Calculated properties

chalcopyrite CuInSe2 [I-42d], +2.4% uniaxial strain along [110], other dimensions held / DFT-PBEsol / mean NN distance: 2.467 Å / shortest bond length from In to its first coordination sphere: 2.631 Å / distance from indium to the furthest atom in its first coordination sphere: 2.642 Å
GaB5N5As [P3m1, no. 156], with the lattice vectors of GaB5N5P / r2SCAN+rVV10 / DOS within ~0.4 eV of EF: 0.272 states/eV per atom
LiBS2 [P3m1, no. 156], uniaxially strained by +2% along [0001], zero transverse strain / DFT (LDA) / harmonic mean of the directional hole effective masses: 0.866 m0 / E(ε) − E(0): 2.073 meV atom⁻¹ / uniaxial stress (tension positive): 2.443 GPa
PdTe2 [P-3m1, no. 164], under 2 GPa / DFT (LDA) / DOS within ~0.2 eV of EF: 0.486 states/eV per atom / average Fermi velocity: 6.659 10⁵ m/s